Computed values

HSE06 run on alpha-Al2O3 in R-3c, Na on Al's site, charge +1, spin 3/2, about C3 symmetry, nucleus: Na with 6 O at 2.12 to 2.23 Å, part of the defect, 2.12 Å from the atom with the most spin (remark: the ground state is unsure; the isotropic part lacks core polarization) finished: ²³Na HFC principal value Ai (smallest in magnitude) = 9.53 MHz, principal ²³Na hyperfine coupling constant (intermediate in magnitude) = 12.5 MHz, ²³Na A-tensor eigenvalue with the largest absolute value = 12.5 MHz